formula, space group, system, theory, workfunction [eV]
Ni7In3, C2/m, "(100) surface, 13.0 Å film", hybrid DFT (HSE06), 4.2